Computed values

AuPt (#166) was studied in DFT (PBEsol), where its resistivity times mean free path, ρλ (in the basal plane) equals 7.183 10⁻¹⁶ Ω m² and its resistivity times mean free path, ρλ (along c) equals 10.82 10⁻¹⁶ Ω m². Nb2TiC3 (P-3m1) was studied in DFT (PBEsol), where its resistivity times mean free path, ρλ (in the basal plane) equals 9.191 10⁻¹⁶ Ω m², its resistivity times mean free path, ρλ (along c) equals 8.709 10⁻¹⁶ Ω m², its Poisson's ratio (Hill average) equals 0.213, its longitudinal speed of sound in a polycrystal equals 9.150 km/s, its transverse speed of sound in a polycrystal equals 5.522 km/s and its elastic Debye temperature equals 826.0 K.